## cubic N₃OTi₄ (Pm3̄m, cubic)
r2SCAN results
formation energy: -2.10 eV/atom

## LiNbO3-type zinc metatitanate (R3c, rhombohedral), electrons as charge carriers
r2SCAN + SOC results
Seebeck coefficient at 600 K (doping 1e+18 per cm³): -872 μV/K
Seebeck coefficient at 600 K (doping 1e+19 per cm³): -673 μV/K
Seebeck coefficient at 600 K (doping 1e+20 per cm³): -475 μV/K
Seebeck coefficient at 600 K (doping 1e+21 per cm³): -277 μV/K

## KNaS (Pnma), electrons
HSE06 + SOC results
Seebeck coefficient at 600 K (doping 1e+18 per cm³): -430 μV/K
Seebeck coefficient at 600 K (doping 1e+19 per cm³): -238 μV/K
Seebeck coefficient at 600 K (doping 1e+20 per cm³): -84 μV/K

## STAS (Al₃O₁₄Si₂Sr₃Ta)
r2SCAN results
elastic constant (C11): 167 GPa
elastic constant (C12): 66.5 GPa
elastic constant (C13): 77.2 GPa
elastic constant (C33): 210 GPa
elastic constant (C44): 64.9 GPa
elastic constant (C14): -4.3 GPa

## trigonal CoO₆Pt₂ (P3̄1m, trigonal), temp. 600 K
r2SCAN+U results
remark: metallic, and in good metals electrons carry most of the heat; the lattice part leaves out scattering by electrons, so may be too high
lattice thermal conductivity (a): 12 W/(m K)
lattice thermal conductivity (b): 12 W/(m K)
lattice thermal conductivity (c): 4.5 W/(m K)

## hexagonal Al₅Ba₅Pb (P6̄m2, hexagonal)
r2SCAN results
phonon energy below which half of the resistivity at 77 K lies: 8.8 meV

## YMgRh (Pnma)
r2SCAN results
electron phonon coupling lambda: 0.31
three lowest branches share of lambda: 22 %
superconducting temperature: 0.00 K
superconducting temperature anisotropic: 0.00 K
Sommerfeld coefficient with phonon enhancement: 4.6 mJ/(K² mol of formula units)
states of both spins at Fermi level: 0.50 per eV per atom

## rhombohedral Cr₃Mg₂S₈V (R3̄m, rhombohedral), temp. 300 K
r2SCAN results
frequency below which heat is carried in 100 nm grains (50%): 77 cm-1
frequency below which heat is carried in 100 nm grains (90%): 229 cm-1